## monoclinic CaRbBrI$_{2}$ in P2$_{1}$/m
MS-B86bl results
theoretical width of the largest electronic gap close to E$_{F}$: 4.440 eV
theoretical HOMO-LUMO gap: 4.440 eV